monoclinic hafnia (space group P21/c, #14), hydrogen interstitial next to a tantalum substitutional on hafnium (H_{i}–Ta_{Hf}), charge -1, spin 1/2, about C1 symmetry, nucleus: Ta with 1 H at 1.79 Å and 7 O at 2.07 to 2.31 Å, part of the defect and with the most spin by DD-PBE0 on HSE06 geometries (remark: transition-metal guests' couplings missed their lab check; the orbital term is left out, and may be large; the isotropic part lacks core polarization) → axial ¹⁸¹Ta hyperfine coupling b (A∥ = a + 2b) -70.3 MHz
HZO (space group Pc, #7), tantalum substitutional on hafnium next to a lanthanum substitutional on hafnium (TaHf–LaHf), polar orthorhombic phase, Hf and Zr in alternate (001) planes, charge -1, spin 1/2, about C1 symmetry, nucleus: Ta with 7 O at 1.97 to 2.32 Å, part of the defect and with the most spin by DD-PBE0 on HSE06 geometries (remark: transition-metal guests' couplings missed their lab check; the orbital term is left out, and may be large; the isotropic part lacks core polarization) → axial ¹⁸¹Ta hyperfine coupling b (A∥ = a + 2b) -73.4 MHz
α-Al2O3 (space group R-3c), interstitial Ta, charge -1, spin 1, about C1 symmetry, nucleus: Ta with 5 O at 2.14 to 2.23 Å and 2 Al at 2.34 Å, part of the defect and with the most spin by DD-PBE0 on HSE06 geometries (remark: transition-metal guests' couplings missed their lab check; this charge is never the stable one; the ground state is unsure; the orbital term is left out, and may be large; the isotropic part lacks core polarization) → axial ¹⁸¹Ta hyperfine coupling b (A∥ = a + 2b) -8.21 MHz
monoclinic zirconium dioxide (space group P21/c, #14), tantalum substitutional on zirconium next to a gallium substitutional on zirconium (TaZr–GaZr), charge +1, spin 1/2, about C1 symmetry, nucleus: Ta with 7 O at 1.95 to 2.26 Å, part of the defect, 4.1 Å from the atom with the most spin by r²SCAN on HSE06 geometries (remark: transition-metal guests' couplings missed their lab check; a lower, rearranged state exists; the isotropic part lacks core polarization; in a test radical the isotropic part was over 25% off the all-electron value) → axial ¹⁸¹Ta hyperfine coupling b (A∥ = a + 2b) 0.26 MHz